compound	space group	system	functional	remark	result	lab value
GaN	R3m	at 2.5 GPa	CAM-B3LYP	-	calculated direct gap E_g,dir 6.251 eV	GaN (hexagonal, P63mc) at ambient pressure: band gap 3.4 eV
Ge2 O8 Ta1 Y1	#119	-	r²SCAN	without LO-TO splitting	top zone-centre optical mode 910 1/cm	-
Ga2 Pd1 Ru1	#123	-	GGA-PBEsol	-	mean density of states in a window of roughly ±0.2 eV centred on E_F 0.355 states/eV per atom; polycrystalline shear modulus in the Voigt-Reuss-Hill approximation 69.72 GPa; modulus of elasticity (Hill average) 187.2 GPa; elastic stiffness constant C11 300.1 GPa; elastic stiffness constant C12 131.7 GPa; elastic stiffness constant C13 162.0 GPa	-
C1 Ge2 Si1	#115	uniaxial strain ε = +1.5% along [110]	GGA-PBEsol	-	calculated bandgap energy 0.00 eV	-
Hf1 S2 Se2 Zr1	#8	uniaxial strain ε = +3% along [010]	HSE06+D3	-	calculated direct gap E_g,dir 1.501 eV; E_strain 7.794 meV atom⁻¹; σ_uniaxial (tensile > 0) 3.410 GPa	-
Al1 Ga1 In1 N3	#156	-	r²SCAN	-	lowest q = 0 optical phonon frequency ν_opt (minus sign if imaginary) 90.94 1/cm; lattice thermal conductivity at 300 K, averaged over x, y and z 79.20 W/(m K); κ_L perpendicular to c at 300 K 93.78 W/(m K); c-axis phonon thermal conductivity κ_ph at T = 300 K 50.04 W/(m K); isotopically pure lattice thermal conductivity κ_pure at 300 K, averaged over x, y and z 83.84 W/(m K)	-
Zn3PdCu4	Im-3m	-	GGA-PBEsol	-	mean atomic volume 12.5 Å³ per atom	-
wurtzite CdO	P63mc	-	HSE	-	lowest q = 0 optical phonon frequency ν_opt (minus sign if imaginary) 62.68 1/cm	-
YGa3N4	Pmm2	-	GGA-PBEsol	-	lowest q = 0 optical phonon frequency ν_opt (minus sign if imaginary) 109.1 1/cm	-
Ca2 Mg1 O4 Sr1	#65	-	GGA-PBEsol	-	mean high-frequency relative permittivity 3.848; static refractive index n(0) averaged over directions 1.962	-
MgAu2GeS4	I-4	-	GGA-PBEsol	-	ω_max(Γ) of the simulation cell 359.4 1/cm	-
Hg2 Mg1 S3	#9	-	GGA-PBEsol	-	mean atomic volume 24.3 Å³ per atom	-
HfTaF6	Fm-3m	-	SCAN+rVV10	doubtful: a missing or small moment may come from starting with too little spin, or none	mean atomic volume 17.2 Å³ per atom	-
Ag1 Au4 Ba2 Bi3	#115	-	rev-vdW-DF2	-	lowest q = 0 optical phonon frequency ν_opt (minus sign if imaginary) -27.81 1/cm	-
Al2 N1 P1	#160	at 7.5 GPa	revTPSS	-	mean atomic volume 14.2 Å³ per atom	-
YAlF6	Fm-3m	+3% biaxial strain in the (001) plane, other dimensions held	r²SCAN	without LO-TO splitting	top zone-centre optical mode 611 1/cm	-